First-principles data

Co3Si (Pmmn); r2SCAN; EFG tensor eigenvalue Vzz for Si: 0.48 ×10²¹ V/m²; asymmetry parameter η of the Si EFG tensor: 0.94
PuIn2KBr6 (R3); r²SCAN+U; EFG tensor eigenvalue Vzz for K: 0.72 ×10²¹ V/m²; asymmetry parameter η of the K EFG tensor: 0.18; magnitude of CQ(K): 1.05 MHz; highest-frequency K NQR line: 0.529 MHz
RuNi3Ti8 (P4/mmm); r2SCAN; EFG tensor eigenvalue Vzz for Ru: 1.43 ×10²¹ V/m²; asymmetry parameter η of the Ru EFG tensor: 0.00; magnitude of CQ(Ru): 15.9 MHz; highest-frequency Ru NQR line: 4.78 MHz
V2ZrCaO7 (C2); r²SCAN+U; EFG tensor eigenvalue Vzz for Ca: 3.16 ×10²¹ V/m²; asymmetry parameter η of the Ca EFG tensor: 0.65; magnitude of CQ(Ca): 3.12 MHz; highest-frequency Ca NQR line: 0.639 MHz; EFG tensor eigenvalue Vzz for Zr: -6.74 ×10²¹ V/m²; asymmetry parameter η of the Zr EFG tensor: 0.58